Task: estimate the LAK ΔSCF on r2SCAN geometries result for an In atom (neighbours O at 2.09, 2.18, 2.20, 2.22, 2.24 and 2.25 Å; nearest metal Zn at 2.79 Å) in amorphous In-Zn oxide (In:Zn = 1:5) (defect-free, quenched sample 1) (remark: not checked against measurements; a learned potential made the glass).
Answer: In 3d binding energy relative to the average for indium in the defect-free film -0.30 eV

Q: What does r2SCAN ΔSCF give for an In atom (with a share of the trapped electrons; neighbours O at 2.14, 2.19, 2.41 and 2.44 Å; nearest metal Ga at 2.98 Å; 1.62 Å from the defect) at an O vacancy (charge 0; the missing O was bonded to 1 In and 2 Ga; nearest metals In at 1.6 Å, Ga at 1.7 Å, Ga at 2.9 Å, In at 3.1 Å and Zn at 3.4 Å) in amorphous In-Ga-Zn oxide (In:Ga:Zn = 1:2:1) (remark: not checked against measurements; a learned potential made the glass; includes a lasting rearrangement of the glass)?
A: The In 3d binding energy relative to the average for indium in the defect-free film is -0.59 eV.